Computed values

Formula, Space group, Method, Cell volume per atom [Å3/atom]
Ta2CrFe3, No. 166, SevenNet-l3i5 (machine-learned potential), 13.1